DFT results

Sc2PS (R-3m)
functional: r2SCAN
interband ε2 (0.5 eV): 0.38
interband ε2 (0.75 eV): 6.9
interband ε2 (1 eV): 2.9
interband ε2 (1.25 eV): 1.7
interband ε2 (1.5 eV): 1.3
interband ε2 (2 eV): 3.6

AuAg2SbS4 (Pmn21)
functional: r2SCAN
shear modulus: 10.2 GPa
Young's modulus: 28.0 GPa
Poisson ratio: 0.38
density: 5.75 g/cm³
hydrostatic bulk modulus: 36.7 GPa
universal anisotropy index: 4.5